First-principles data

hexagonal Hf₉W₄Se (space group P6₃/mmc, No. 194) by HSE06 → calculated band gap 0.00 eV
rhombohedral ZnInAsSe (space group R3m, No. 160) by HSE06 → calculated band gap 1.02 eV
orthorhombic GdO(NO₃) (space group Aem2, No. 39) by HSE06 → calculated band gap 4.75 eV
Ag3In2(PO4)3 (space group C2/c) by HSE06 → calculated band gap 3.12 eV
wurtzite CdTe (space group P6₃mc, No. 186) by r2SCAN+rVV10 → calculated band gap 1.21 eV; vs experiment: CdTe (hexagonal, P63mc): optical gap = 1.41 eV (SILAR-grown polycrystalline film, 272 nm thick, grain size about 22 nm)
hexagonal ErInO₃ (space group P6₃cm, No. 185) by HSE06 (remark: 4f levels left out) → calculated band gap 3.51 eV
rhombohedral Pb₄Bi₂Se₇ (space group R-3m, No. 166) by HSE06 → calculated band gap 0.82 eV
triclinic SrMg₈Cd₁₅S₂₄ (space group P1, No. 1) by r2SCANh → calculated band gap 3.06 eV
cubic Sc₃SnB (space group Pm-3m, No. 221) by r2SCAN+rVV10 → calculated band gap 0.00 eV
orthorhombic Ag₂SeO₄ (space group Fddd, No. 70) by HSE06 → calculated band gap 2.07 eV
K16SnSi7Se8S16 (space group Cm) by HSE06 → calculated band gap 3.30 eV
trigonal Y₂ScN₃ (space group P-3m1, No. 164) by DD-r2SCANH with spin-orbit coupling → calculated band gap 1.01 eV
tetragonal Ga₃(BN₄O₁₂)(NO₂)₄(NO₃)₁₂ (space group I-4, No. 82) by HSE06+D3 → calculated band gap 3.85 eV
monoclinic Hg₈Cd₃OsTe₈S₄ (space group Cm, No. 8) by HSE06 → calculated band gap 0.00 eV
Sr4Hf3TiO12 (space group P-1) by an optimally tuned hybrid with spin-orbit coupling → calculated band gap 5.09 eV
orthorhombic Mg₁₆Zn₁₆TeS₃₁ (space group Imm2, No. 44) by r2SCANh → calculated band gap 3.60 eV
P2S3 (space group P21/c) by HSE06 → calculated band gap 3.14 eV
orthorhombic CsNdHgTe₃ (space group Cmcm, No. 63) by HSE06 (remark: 4f levels left out) → calculated band gap 1.70 eV
orthorhombic Rb₂HgSe₂ (space group Pbam, No. 55) by G0W0 with spin-orbit coupling → calculated band gap 3.55 eV
tetragonal Sr₁₆Cr₇RhSb₈O₄₈ (space group I4/m, No. 87) by r2SCAN+U → calculated band gap 1.43 eV
monoclinic ErY₇Ta₂₄N₄₈ (space group Cm, No. 8) by r2SCANh (remark: 4f levels left out) → calculated band gap 1.39 eV
tetragonal Cu₃NbO₄ (space group I-42m, No. 121) by r²SCAN → calculated band gap 0.00 eV
Sc7In3N2 (space group Cmmm) by HSE06 → calculated band gap 0.00 eV
monoclinic Bi₇NbSb₂₄S₄₈ (space group Cm, No. 8) by r2SCAN+rVV10 → calculated band gap 0.00 eV